Calculated properties

At the HSE level, the point defect Br_S in a sheet of GaSF (1 in every 12 substituted) (remark: doubtful) shows a workfunction of 3.70 eV.

According to GGA-PBEsol, the point defect As_Sb (site 3 of 3) in La2Ir3AgSb4 [#21] (1 in every 12 substituted) has an electronic DOS in a window of about ±0.4 eV centered on the Fermi energy of 0.480 states/eV per atom.

At the r²SCAN level, Ba2AuCuAs2 [#187] shows an average volume per atom of 26.5 Å3/atom.

At the MACE-MPA-0 (machine-learned potential) level, Hf3RhS6 [#148] shows an E_f of -1.36 eV/atom.